First-principles data

Compound  Space group  System  Method  Remark  Result
an isolated pair of neutral N and Mo atoms  -  lowest electronic state found, positive if the Mo end is positive  scalar-relativistic r²SCAN  -  electric dipole moment μ(r = 0.45 Å) 0.34 D; electric dipole moment μ(r = 0.5 Å) -0.25 D; electric dipole moment μ(r = 0.6 Å) -0.74 D; electric dipole moment μ(r = 0.7 Å) 0.19 D; electric dipole moment μ(r = 0.8 Å) 0.49 D; electric dipole moment μ(r = 0.9 Å) -2.87 D
zinc-blende GeSi  F-43m  Pt on Si's site, ordered model, neutral, 1e20 defects/cm³  PBEsol (partly with r²SCAN force constants) + T-matrix and Boltzmann transport  the same calculation in r2SCAN missed its lab check; may not be converged in the phonon mesh; rough, as its electronic state depends on the k-points; the real, disordered material conducts heat much less well; rough, as an atom is too loosely held to be harmonic; the force constants are rough  κ_lat at 300 K with boundary scattering (L = 20 nm) 6.30 W m-1 K-1; κ_lat at 300 K with boundary scattering (L = 100 nm) 10.9 W m-1 K-1; κ_lat at 300 K with boundary scattering (L = 1000 nm) 14.4 W m-1 K-1
added Li atom in a-Al2SiO5  -  q = +1, mean over supercells  r²SCAN+rVV10 on r²SCAN geometries  not checked against measurements; a learned potential made the glass  E_m for migration 10 Å away from the lowest-energy site 1.45 eV
reaction CH3CH2C* → CH3CHC* + H* on Si-terminated ZrSi2(021) (axes c < a < b)  -  -  harmonic transition-state theory on rev-vdW-DF2  this method missed its lab check on barriers  log10 of the forward rate coefficient in s⁻¹ at 200 °C 5.5; log10 of the forward rate coefficient in s⁻¹ at 300 °C 6.7; log10 of the forward rate coefficient in s⁻¹ at 400 °C 7.6; lg(k_rev/s⁻¹) at 300 °C, site-normalised, unit coverages 6.8
CH2CCCCH(ads) → CHCCCCH(ads) + H(ads) on the Mo(110) surface  -  -  harmonic transition-state theory on r²SCAN+rVV10//rev-vdW-DF2  the same calculation in rev-vdW-DF2 missed its lab check on barriers  log10 of the forward rate coefficient in s⁻¹ at 200 °C 9.3; log10 of the forward rate coefficient in s⁻¹ at 300 °C 9.9; log10 of the forward rate coefficient in s⁻¹ at 400 °C 10.3; lg(k_rev/s⁻¹) at 300 °C, site-normalised, unit coverages 3.7
amorphous HfO2 with 6.7 OH per nm²  -  pivalic acid adsorbed, 1.19 nm² cell  r²SCAN+rVV10  one patch of a glass that a learned potential made  shortest O–Hf distance between the molecule and the surface (O in the molecule, Hf in the surface) 2.28 angstrom; shortest H–O distance between the molecule and the surface (H in the molecule, O in the surface) 1.51 angstrom; max. Δd/d_0 of the molecule's O-H bonds on adsorption 7 %; net Bader charge of the adsorbed molecule -0.03 e
gas-phase dissociation Ta(NtBu)(OH) → Ta(NtBu) + OH  -  -  r²SCAN-D4//ωB97X-D3(BJ)  not checked against measurements  D_0 5.27 eV
a-GaZnO (Ga:Zn = 1:5)  -  O atom (bonded to 2 Ga and 2 Zn at 1.84 to 2.13 Å), undefected host, quenched structure no. 1  LAK on r²SCAN geometries  such values missed their lab check; a learned potential made the glass  ¹⁷O quadrupole coupling constant (C_Q) 0.68 MHz
a-In–Ga–Zn–O with cation ratio In:Ga:Zn = 4:2:3  -  O atom (bonded to 1 In, 1 Ga and 1 Zn; 2.68 Å from the defect) at interstitial H (charge -1; as H on metal; nearest metals Zn at 1.6 Å, In at 2.1 Å, In at 2.9 Å, In at 3.0 Å and In at 3.1 Å)  r²SCAN  not checked against measurements; a learned potential made the glass; usually not the lowest form at this charge; without the cell's charged background, about 0.2 eV higher per unit of positive charge; with the core hole its sign may differ  initial-state ΔBE(O 1s) vs. the O mean in the defect-free film -0.01 eV; initial-state O 1s core-level shift (CLS) from the same atom's binding energy in the pristine structure -0.12 eV
a-Al2O3 slab with 7.2 surface OH per nm²  -  MoO2Cl2 adsorbed on a full inhibitor layer of methanethiol (bound by MeSH + OH* → CH3S* + H2O; 4.5 per nm²), in-plane cell area 1.11 nm², pressure of the gas 10 Pa  transition-state theory on r²SCAN+rVV10  not checked against measurements; one patch of a glass that a learned potential made; the slab has a lower form; with estimated vibrations  log₁₀ of the equilibrium fractional surface coverage of the undissociated molecule at 400 °C, reactions excluded -5.7
clean Ru(0001) surface  -  dichlorobis(cyclopentadienyl)hafnium adsorbed on a full inhibitor layer of bis(dimethylamino)dimethylsilane (bound by SiMe2(NMe2)2 → SiC6H17N2* + ½ H2; 1.9 per nm²), in-plane cell area 1.57 nm², pressure of the gas 10 Pa  transition-state theory on r²SCAN+rVV10  not checked against measurements; with estimated vibrations  log₁₀ of the equilibrium fractional surface coverage of the undissociated molecule at 250 °C, reactions excluded -8.4
2H-WSe2  P6_3/mmc, hexagonal  nearest-neighbor V_Se–V_Se pair, 2H polytype, at the measured lattice, charge 0, atom: Se with 3 W at 2.51 to 2.56 Å, 3.2 Å from the defect  HSE06 ΔSCF on r²SCAN geometries  such values missed their lab check, which had only other elements  Se 3d core-level shift relative to the perfect crystal 0.08 eV
cubic TiC  -  Pd_Ti defect  GGA-PBEsol  not checked against measurements  formation energy relative to the unstrained crystal at -1.5% hydrostatic volume strain 24 meV; formation energy relative to the unstrained crystal at +1.5% hydrostatic volume strain -22 meV; E_f(ε) − E_f(0) for biaxial strain ε = -2% in the (001) plane 60 meV; E_f(ε) − E_f(0) for biaxial strain ε = +2% in the (001) plane -38 meV; strain-induced shift in formation energy, uniaxial stress along [100], ε = -1% 12 meV; strain-induced shift in formation energy, uniaxial stress along [100], ε = +1% -8 meV
gas-phase dissociative electron attachment e⁻ + CH2=C=CH2 → CH2C≡CH + H⁻  -  parent molecule: allene  ωB97M-V//ωB97X-D3(BJ)  not checked against measurements  thermochemical threshold at 0 K 3.12 eV
VRh  P4/mmm, tetragonal  r2SCAN-relaxed structure  GGA-PBEsol  the lattice has imaginary phonons at 295 K in one or more functionals  Sharvin conductance per unit area through the (001) plane 1.25 ×10¹⁵ S/m²; Sharvin conductance per unit area through the (100) plane 1.38 ×10¹⁵ S/m²; Sharvin conductance per unit area through the (110) plane 1.54 ×10¹⁵ S/m²; Sharvin conductance per unit area through the (101) plane 1.46 ×10¹⁵ S/m²; Sharvin conductance per unit area through the (111) plane 1.54 ×10¹⁵ S/m²
hexagonal BN  -  nearest-neighbor H_i–N_B pair, at the measured lattice, charge +1, C3v symmetry, local vibrational mode: the only one, mainly a stretch of N-H  GGA-PBEsol  -  harm. freq. 2663 cm⁻¹
a-In–Ga–Zn–O with cation ratio In:Ga:Zn = 1:1:2  -  Zn atom (neighbours O at 1.90, 1.96 and 2.00 Å; H at 1.64 Å; nearest metal Zn at 2.70 Å; 1.64 Å from the defect) at an O vacancy holding one H (charge -1; as H on metal; the missing O was bonded to 1 In, 1 Ga and 2 Zn; nearest metals In at 1.7 Å, In at 2.1 Å, Zn at 2.2 Å, Ga at 2.7 Å and Zn at 3.2 Å)  r²SCAN  not checked against measurements; a learned potential made the glass; metals trap two of the electrons, and in HSE06 such forms are almost never as stable as charge +1; includes a lasting rearrangement of the glass; without the cell's charged background, about 0.2 eV higher per unit of positive charge; with the core hole its sign may differ  initial-state ΔBE(Zn 1s) vs. the Zn mean in the defect-free film 0.27 eV; initial-state Zn 1s core-level shift (CLS) from the same atom's binding energy in the pristine structure 0.09 eV
InGaZnO4 in a low-density amorphous state at 5.53 g/cm³  -  O atom (neighbours Zn at 1.90 Å (which has 4 O), Ga at 1.95 Å (5 O), Zn at 1.98 Å (4 O), In at 2.32 Å (6 O)), undefected host, quenched structure no. 1  r²SCAN  not checked against measurements; a learned potential made the glass  initial-state ΔBE(O 1s) vs. the O mean in the defect-free film 0.27 eV
Hf0.5Zr0.5O2 with the monoclinic P21/c structure and dual cation substitution by Sc (6.25%) and W (3.12%)  -  fully relaxed Zr15Hf14Sc2WO64 supercell, one special quasi-random structure  r²SCAN+rVV10  -  effective coordination number (ECN) of Sc 6.4; mean bond length at Sc sites 2.145 angstrom; effective coordination number (ECN) of Hf 6.7; mean bond length at Hf sites 2.126 angstrom; effective coordination number (ECN) of Zr 6.7; mean bond length at Zr sites 2.138 angstrom
charge-compensated La/Al co-doped polar orthorhombic Hf0.5Zr0.5O2 (Pca2_1) with La on 3.12% and Al on 3.12% of cation sites and vacancies on 1.56% of O sites  -  no applied stress, one quasirandom Hf15Zr15LaAlO63 supercell, single-domain homogeneous reversal by way of the T phase (P4_2/nmc)  GGA-PBEsol  not checked against measurements; the tetragonal structure is distorted  barrier height for polarization switching 42.1 meV per formula unit; end-point energy difference of the switching path (final minus initial) at fixed dopant arrangement 20.6 meV per formula unit; P_s along c (ΔP/2) 48.1 μC cm⁻²
gas-phase reaction Al(CH3CH(CH2)CH3)2I → Al(CH3CH(CH2)CH3)2 + I  -  -  PBE0-D3(BJ)  not checked against measurements  heat of reaction, ΔH, at 298 K 360.1 kJ/mol; entropy change on reaction at a temperature of 298 K and a pressure of 1 bar 132 J/(mol K)
free pair of neutral nickel and barium atoms  -  most stable electronic state found within the spin-unrestricted approach  scalar-relativistic r²SCAN  -  difference between the numbers of majority- and minority-spin electrons at 0.3 Å 0.00; difference between the numbers of majority- and minority-spin electrons at 0.35 Å 0.00; difference between the numbers of majority- and minority-spin electrons at 0.4 Å 0.00; difference between the numbers of majority- and minority-spin electrons at 0.45 Å 4; difference between the numbers of majority- and minority-spin electrons at 0.5 Å 4; difference between the numbers of majority- and minority-spin electrons at 0.7 Å 2
dissociative attachment of a free electron to ZnBr2 (gas phase, products ZnBr⁻ and Br)  -  -  r²SCAN-D4//ωB97X-D3(BJ)  not checked against measurements  thermochemical threshold at 0 K 1.71 eV
SiC  F-43m, cubic  As_Si at the (111) intrinsic stacking fault, +1 charge state, referenced to the corresponding bulk site on the energetically favored side of the polar fault  r²SCAN (VASP)  not checked against measurements; uncertain by about 0.01 eV from the potential step across the fault  site energy at 0.3 Å from the fault center toward the cation face (hexagonal stacking) 0.139 eV; segregation energy E_seg (negative if favourable) in locally hexagonal stacking, 2.2 Å from the fault centre on the anion-face side 0.230 eV; E_site at d = 2.8 Å from the fault center (cation-face side, cubic layer) 0.032 eV; E_site (cubic stacking, 4.7 Å from the fault midplane toward the anion face) 0.248 eV; E_site (cubic stacking, 12.3 Å from the fault midplane toward the anion face) 0.245 eV
diamond cubic Si  Fd-3m  Al on Si's site next to N on Si's site, charge -1, spin 1/2, about Cs symmetry, nucleus: Si with 4 Si at 2.35 to 2.36 Å, 3.77 Å from the atom with the most spin  r²SCAN on HSE06 geometries  -  Voronoi atomic spin population ρ 0.031 electrons
interstitial H near the interface of Si3N4 on the polar faces of Al0.25Ga0.75N  -  3.6 Å into the Al0.25Ga0.75N from interface 1, the metal face, (0001), of Al0.25Ga0.75N against Si3N4, bonded to 1 N at charge +1, bonded to 1 Al + 2 Ga at charge -1, Fermi level at the VBM of Al0.25Ga0.75N, against H2 molecules  HISS  one site in one model; not checked against measurements  E_f (q = +1) -1.41 eV
nitrogen incorporated at one Si lattice site 2.5 Å beneath the Si-terminated (112) surface of MoSi2 (tetragonal)  -  -  rev-vdW-DF2  metastable, as a structure with a displaced host atom lies lower  height of the nitrogen atom over the uppermost atoms of the pristine surface -2.80 angstrom; shift of N from its lattice site 0.63 angstrom; closest nitrogen–silicon contact distance 1.83 angstrom; closest nitrogen–molybdenum contact distance 2.21 angstrom; partial charge on N from Bader analysis -1.64 e; maximum host-atom displacement 1.12 angstrom
bare RuAl(110)  -  surface Al atom (bonded to 6 Ru and 3 Al, and to N of the adsorbate; 0.2 Å above the adsorbate-free surface's top heavy atom) beside intact adsorbed ZrCp(NMe2)3, coverage 1.00 per nm²  r²SCAN on r²SCAN+rVV10 geometries  -  Q_Bader of Al (ground state) 1.83 e; Al Bader charge (core-hole state, incl. hole charge) 0.44 e
the reaction SiClN(C(CH3)(NCH3))(CH3)* → Me-amd* + SiCl* on Ni-terminated δ-Ni2Si(100) (axes b < a < c)  -  Me-amd: N,N'-dimethylacetamidinate  r²SCAN+rVV10//rev-vdW-DF2  the same calculation in rev-vdW-DF2 missed its lab check  activation energy (E_a) relative to the adsorbed reactant state 0.70 eV
Heusler YAu2In  Fm-3m, cubic  r2SCAN-relaxed structure  LAK  -  Sharvin conductance per unit area through the (001) plane 0.621 ×10¹⁵ S/m²; Sharvin conductance per unit area through the (110) plane 0.617 ×10¹⁵ S/m²; Sharvin conductance per unit area through the (111) plane 0.657 ×10¹⁵ S/m²
the gas-phase reaction Zn(C2H5)(acac) → Zn(C2H5) + acac  -  acac: acetylacetonate  r²SCAN-D4//PBE0-D3(BJ)  not checked against measurements  heat of reaction, ΔH, at 298 K 394.5 kJ/mol
Cr adatom on a free-standing 1H-MoTe2 monolayer with a V_Te2 column vacancy (top and bottom Te of the same column missing)  -  -  r²SCAN+rVV10  this method missed its lab check  binding energy at the most stable site, relative to the free atom (positive = bound) 2.52 eV; energy of the transition state for crossing the sheet, with the free atom as zero -1.67 eV; energy of the Cr atom at its global minimum site, bulk Cr as reference 1.23 eV; ΔE_TS for passing through the sheet (ref. bulk Cr) 2.08 eV; energy at the most stable site relative to an adatom on the pristine sheet -1.39 eV; energy at the top of the pass-through path measured from the adatom state on the pristine monolayer -0.54 eV